Simulation summary

Calculations on Ga₅N₆Y in P3̄m1 with PET-OMAD-S (machine-learned potential) yield a G_VRH of 110.6 GPa, a VRH-averaged elastic modulus E of 279.6 GPa, a C11 of 388.9 GPa, a C12 of 133.2 GPa, a C13 of 75.09 GPa and a C33 of 433.1 GPa.